Calculated properties

We ran r2SCAN on a carbon–hydrogen defect pair (C_N–Hᵢ) in zinc-blende boron nitride (charge 0, Cs symmetry, atom: the defect's H, with 1 C and 2 B as neighbours) and found that its Einstein wavenumber ν̃_E in the stiffest direction with the remaining atoms held fixed is 3117 1/cm, its Einstein-oscillator wavenumber ν̃_E for one atom vibrating along its second-stiffest axis in an otherwise rigid lattice is 1620 1/cm and its single-atom vibrational frequency in the softest direction with all other atoms frozen is 464 1/cm. We ran r2SCAN on a rhenium–hydrogen defect pair (Re_Mo–Hᵢ) in 2H-molybdenum disulfide in P6₃/mmc, No. 194 (2H polytype, at the measured lattice, charge 0, Cs symmetry, atom: the defect's H, with 1 S as neighbours) and found that its Einstein wavenumber ν̃_E in the stiffest direction with the remaining atoms held fixed is 2152 1/cm, its Einstein-oscillator wavenumber ν̃_E for one atom vibrating along its second-stiffest axis in an otherwise rigid lattice is 829 1/cm and its single-atom vibrational frequency in the softest direction with all other atoms frozen is 709 1/cm. We ran r2SCAN on a calcium–nitrogen defect pair (Ca_Y–N_O) in cubic yttrium oxide in Ia3̄, No. 206 (charge +1, C1 symmetry, atom: the defect's N, with 1 O, 1 Ca and 2 Y as neighbours) and found that its Einstein wavenumber ν̃_E in the stiffest direction with the remaining atoms held fixed is 744 1/cm, its Einstein-oscillator wavenumber ν̃_E for one atom vibrating along its second-stiffest axis in an otherwise rigid lattice is 360 1/cm and its single-atom vibrational frequency in the softest direction with all other atoms frozen is 258 1/cm. We ran r2SCAN on an aluminum–hydrogen defect pair (Al_Mg–Hᵢ) in magnesium oxide (charge 0, Cs symmetry, atom: the defect's Al, with 6 O as neighbours) and found that its Einstein wavenumber ν̃_E in the stiffest direction with the remaining atoms held fixed is 535 1/cm, its Einstein-oscillator wavenumber ν̃_E for one atom vibrating along its second-stiffest axis in an otherwise rigid lattice is 371 1/cm and its single-atom vibrational frequency in the softest direction with all other atoms frozen is 367 1/cm. When a scandium–nitrogen defect pair (Sc_Al–Nᵢ) in aluminum nitride (charge -1, Cs symmetry, atom: the defect's N, with 1 N, 2 Al and 1 Sc as neighbours) is calculated with r2SCAN, the Einstein wavenumber ν̃_E in the stiffest direction with the remaining atoms held fixed is 927 1/cm, the Einstein-oscillator wavenumber ν̃_E for one atom vibrating along its second-stiffest axis in an otherwise rigid lattice is 564 1/cm and the single-atom vibrational frequency in the softest direction with all other atoms frozen is 508 1/cm. We ran r2SCAN on hafnium-site silicon (Si_Hf) in hafnium oxide in Pca2₁, No. 29 (charge 0, C1 symmetry, atom: the defect's Si, with 6 O as neighbours) and found that its Einstein wavenumber ν̃_E in the stiffest direction with the remaining atoms held fixed is 484 1/cm, its Einstein-oscillator wavenumber ν̃_E for one atom vibrating along its second-stiffest axis in an otherwise rigid lattice is 443 1/cm, its single-atom vibrational frequency in the softest direction with all other atoms frozen is 398 1/cm and its Einstein frequency along the stiffest axis (all other atoms fixed, 96-site supercell, single k-point) is 499 1/cm. We ran r2SCAN on a magnesium–oxygen defect pair (Mg_Ga–O_As) in gallium arsenide (charge 0, Cs symmetry, atom: the defect's Mg, with 1 O and 3 As as neighbours) and found that its Einstein wavenumber ν̃_E in the stiffest direction with the remaining atoms held fixed is 324 1/cm, its Einstein-oscillator wavenumber ν̃_E for one atom vibrating along its second-stiffest axis in an otherwise rigid lattice is 253 1/cm and its single-atom vibrational frequency in the softest direction with all other atoms frozen is 243 1/cm. When a beryllium–hafnium defect pair (Be_Ga–Hf_Ga) in monoclinic gallium oxide (charge 0, at a 6-fold site of Ga and a 4-fold site of Ga, C1 symmetry, atom: the defect's Be, with 4 O as neighbours) is calculated with RPBE at r²SCAN's lattice, the Einstein wavenumber ν̃_E in the stiffest direction with the remaining atoms held fixed is 698 1/cm. When selenium-site phosphorus (P_Se) in zinc selenide (charge -1, Td symmetry, atom: the defect's P, with 4 Zn as neighbours) is calculated with r2SCAN, the Einstein wavenumber ν̃_E in the stiffest direction with the remaining atoms held fixed is 335 1/cm, the Einstein-oscillator wavenumber ν̃_E for one atom vibrating along its second-stiffest axis in an otherwise rigid lattice is 335 1/cm and the single-atom vibrational frequency in the softest direction with all other atoms frozen is 335 1/cm. When a molybdenum–nitrogen defect pair (Mo_In–N_O) in bixbyite indium oxide in Ia3̄, No. 206 (charge +2, C1 symmetry, atom: the defect's N, with 1 Mo, 3 In and 5 O as neighbours) is calculated with r2SCAN, the Einstein wavenumber ν̃_E in the stiffest direction with the remaining atoms held fixed is 853 1/cm, the Einstein-oscillator wavenumber ν̃_E for one atom vibrating along its second-stiffest axis in an otherwise rigid lattice is 387 1/cm and the single-atom vibrational frequency in the softest direction with all other atoms frozen is 336 1/cm. We ran r2SCAN on a nitrogen–oxygen defect pair (N_P–O_P) in gallium phosphide (charge +1, Cs symmetry, atom: the defect's N, with 4 Ga as neighbours) and found that its Einstein wavenumber ν̃_E in the stiffest direction with the remaining atoms held fixed is 531 1/cm, its Einstein-oscillator wavenumber ν̃_E for one atom vibrating along its second-stiffest axis in an otherwise rigid lattice is 449 1/cm and its single-atom vibrational frequency in the softest direction with all other atoms frozen is 418 1/cm. When an aluminum–zirconium defect pair (Al_La–Zr_La) in A-type lanthanum oxide (charge -1, C1 symmetry, atom: the defect's Al, with 4 O, 1 Zr and 1 La as neighbours) is calculated with r2SCAN, the Einstein wavenumber ν̃_E in the stiffest direction with the remaining atoms held fixed is 539 1/cm, the Einstein-oscillator wavenumber ν̃_E for one atom vibrating along its second-stiffest axis in an otherwise rigid lattice is 512 1/cm and the single-atom vibrational frequency in the softest direction with all other atoms frozen is 437 1/cm.